Simulation summary

GaV3Mo16S32 (space group P-43m) | a learned potential, on a structure that the potential relaxed and DFT didn't | MLIP-relaxed volume (no DFT relaxation) 17.63 Å3/atom | MLIP formation energy (MLIP-relaxed structure, no DFT relaxation) -0.862 eV atom⁻¹ | ΔE_MLIP vs. competing phases (MLIP-relaxed, not DFT-relaxed) 71 meV per atom